According to GGA-PBEsol, AgNiTi₄ [Cmmm] has a bulk modulus of 140 GPa.
At the PET-OMAD-S (machine-learned potential) level, ordered ScSb₀.₅P₀.₅ [P6₃/mmc] shows an elastic constant C44 of 73.38 GPa, a Poisson's ratio (Hill average) of 0.281, a longitudinal speed of sound in a polycrystal of 5.361 km/s, a transverse speed of sound in a polycrystal of 2.959 km/s and an elastic Debye temperature of 355.7 K.
According to LDA, Ta₂BaO₆ [P4/mmm] has a volume of 14 Å³ per atom.
According to DD-r2SCANH, ZnMgCdSSe₂ [Cc] has a calculated smallest direct gap of 3.291 eV.
At the r²SCAN level, SnZn₂BaGe [Imm2] shows a volume of 24 Å³ per atom.
At the LDA level, Zn₂HgMgTe₄ [Cm] shows an electron effective mass of 0.08 electron masses.
According to PET-OMat-S (machine-learned potential), Sn₅S₂Se₂Te [R3m] (under biaxial strain of +2.4% in the (101̄0) plane) (remark: without LO-TO splitting) has a highest zone-center phonon of 212 cm⁻¹.
According to PET-OMat-S (machine-learned potential), Pb₄NiIr [P4/mmm] has a formation energy of 0.2 eV per atom.
According to r²SCAN, FeB-type MnB [Pnma] (under biaxial strain of +2% in the (100) plane) (remark: without LO-TO splitting) has a highest zone-center phonon of 729 cm⁻¹.
According to r²SCAN, ZnHg₂PbTe₂S₂ [Pmm2] (remark: doubtful: the cell and its end members may not have kept one structure) has an energy of mixing from PbHg2ZnTe4 and PbHg2ZnS4 in the Pmm2 structure of 66.56 meV/atom.
According to PET-OMAD-S (machine-learned potential), GaBP₂ [P4̄m2] (pressure: 4 GPa) has a volume of 15 Å³ per atom.
According to MACE-MPA-0+D3(BJ) (machine-learned potential), Mo₂BaK₂O₈ [R3̄m] has a bulk modulus of 35 GPa.
According to r²SCAN, Sn₂Cu₄Ti₃ [P6̄2m] has a volume of 16 Å³ per atom.
According to r²SCAN, AlTa₅ [Cmmm] has a calculated band gap of 0.0 eV.
At the r2SCAN+D3(BJ) level, LuY₃B₄ [Cm] shows a volume of 18 Å³ per atom.
According to LDA, MnCd3Se4 [P-42m] has a largest spin moment on one atom of 4.561 μB.
At the GGA-PBEsol level, PtRhB2 [I-4m2] shows a density of states within about 0.2 eV of the Fermi level of 0.477 states/eV per atom and a mean Fermi velocity of 4.823 10⁵ m/s.
At the r2SCAN+D3(BJ) level, Zn₆Te₅S [Cm] shows a formation energy of -0.5 eV per atom.
At the HSE06 level, CuSrO₆I [P312] (uniaxially strained by +0.75% along [11̄00]) shows a largest spin moment on one atom of 1.094 μB, an energy relative to the unstrained cell of 0.363 meV/atom and a uniaxial stress, positive in tension of 1.164 GPa.
According to GGA-PBEsol, In₂RhY [Cmcm] (under biaxial strain of -0.8% in the (100) plane) has a density of states within about 0.2 eV of the Fermi level of 0.524 states/eV per atom, an energy relative to the unstrained cell of 0.908 meV/atom and a mean in-plane stress, positive in tension of -0.907 GPa.
At the GGA-PBEsol level, ScWF6 [Fm-3m] shows a density of states within about 0.2 eV of the Fermi level of 1.339 states/eV per atom, a shear modulus (Hill average) of 31.45 GPa, a Young's modulus (Hill average) of 85.70 GPa, an elastic constant C11 of 267.8 GPa, an elastic constant C12 of 21.80 GPa and an elastic constant C44 of 6.19 GPa.
At the GGA-PBEsol level, GaAgHf [P6̄m2] (remark: without LO-TO splitting) shows a highest zone-center phonon of 224 cm⁻¹.
According to mBEEF, GaSnNaF₆ [P312] has a volume of 15 Å³ per atom.
At the GGA-PBEsol level, VHfTaC3 [P-3m1] shows an elastic constant C33 of 545.2 GPa, an elastic constant C44 of 239.5 GPa, a Poisson's ratio (Hill average) of 0.210, a longitudinal speed of sound in a polycrystal of 7.082 km/s, a transverse speed of sound in a polycrystal of 4.290 km/s and an elastic Debye temperature of 642.2 K.